Crystal & Space group & Case & Theory & Remark & Result \\
\hline
RbAgSe & P63/mmc & - & SCAN & - & me* 0.08 m_0 \\
GaAl2As2Sb & Imm2 & +3.6% biaxial strain parallel to (010), zero out-of-plane strain & DFT (PBEsol) & - & energy relative to the unstrained structure 28.67 meV per atom; ⟨σ∥⟩ (tension positive) 4.826 GPa \\
Ag2CuTaTe4 & P-42m & pressure: 6 GPa & SevenNet-l3i5 (machine-learned potential) & - & average volume per atom 26.2 Å³/atom \\
TaNbNi & P4/nmm & - & MACE-MPA-0 (machine-learned potential) & - & average volume per atom 15.7 Å³/atom \\
ordered Cd0.75Zn0.25S0.25Te0.75 & R3m & -3% biaxial strain parallel to (11-20) & Stillinger-Weber (force field) & - & energy relative to the unstrained structure 15.64 meV per atom; ⟨σ∥⟩ (tension positive) -2.858 GPa \\
Heusler TiCu2Al & - & uniaxial strain ∥ [110]: -3% & DFT (r2SCAN) & - & density of states within about 0.2 eV of the Fermi energy 0.391 states/eV per atom; average vF 5.262 10⁵ m/s; energy relative to the unstrained structure 5.776 meV per atom; applied uniaxial stress (σ > 0 for tension) -5.077 GPa \\
Na2Ca2SbBi & P4mm & - & HISS+SOC & - & calculated VBM–CBM gap 1.21 eV \\
InGa2P2As & I-4m2 & pressure: 2 GPa & GFN1-xTB (tight binding) & - & average volume per atom 23.0 Å³/atom \\
Ba2BN2H & R-3m & - & hybrid DFT (HSE06) & - & average volume per atom 22.1 Å³/atom \\
PtLiAgSb & F-43m & at the lattice parameters of PtPdAgSb & hybrid DFT (HSE06) & without LO-TO splitting & maximum zone-center phonon frequency (no LO-TO splitting) 291 1/cm \\
PdSiTe & F-43m & at the lattice parameters of PdGeTe & PBEsol+SOC & - & density of states within about 0.2 eV of the Fermi energy 0.233 states/eV per atom; average vF 4.953 10⁵ m/s \\
ordered Mg0.25Cd0.75Te & Pmm2 & [001], [010] shear strain component = +3.6% & mBJ & - & calculated VBM–CBM gap 1.99 eV \\
SnSi5 & I-4m2 & +3% uniaxial strain along [001] & DFT (r2SCAN) & - & average volume per atom 22.6 Å³/atom \\
YRhAuCd & Pmmm & - & MACE-MPA-0 (machine-learned potential) & - & Hill-averaged shear modulus GH 30.98 GPa; Young's modulus (Voigt–Reuss–Hill average) 83.93 GPa; Poisson's ratio from the Hill-averaged bulk and shear moduli 0.355; longitudinal acoustic velocity (polycrystalline average) 3.596 km s⁻¹; isotropic aggregate VS 1.707 km s⁻¹; elastic Debye temperature θD 212.2 K \\
NbVW & I4mm & - & optB86b-vdW & - & average volume per atom 15.6 Å³/atom \\
MgGa2SiN4 & I-42m & - & DFT (r2SCAN) & - & calculated lowest direct bandgap 3.534 eV \\
ordered CsAuSe1.5S0.5 & Amm2 & - & PET-OMat-S (machine-learned potential) & - & average volume per atom 33.4 Å³/atom \\
TaNb2Co6Cu3 & Immm & - & DFT (r2SCAN) & - & average volume per atom 12.2 Å³/atom \\
Sr2Ca2Zn2BiAs3 & Cm & - & PBEsol+D3(BJ) & doubtful: it includes the strain energy of another functional's geometry & mixing energy relative to SrCaZnAs2 and SrCaZnBi2 in the Cmc21 structure 11.11 meV per atom \\
Ba2CaAu & P4/mmm & at the lattice parameters of Ba2SrAu & DFT (r2SCAN) & - & bulk resistivity at room temperature 37.8 μΩ-cm \\
ordered Hg0.25Mg0.75S0.25Te0.75 & P3m1 & - & HSE12 & - & calculated lowest direct bandgap 1.637 eV; direction-averaged hole mass mh (harmonic mean) 0.295 m_0 \\
Ca5Se4Te & I4/m & -3% biaxial strain in the (001) plane, other dimensions held & r2SCAN+D3(BJ)-ATM & - & lowest ω_opt(Γ) (< 0 if imaginary) 76.01 1/cm; average high-frequency dielectric constant 5.466; orientationally averaged refractive index in the long-wavelength limit 2.338; extraordinary minus ordinary refractive index -0.019 \\
TaRu2Cu & I-4m2 & - & r2SCAN-L & - & density of states within about 0.2 eV of the Fermi energy 1.275 states/eV per atom; average vF 2.138 10⁵ m/s \\
TlSnGaF6 & P3 & - & ωB97X & - & calculated lowest direct bandgap 10.02 eV \\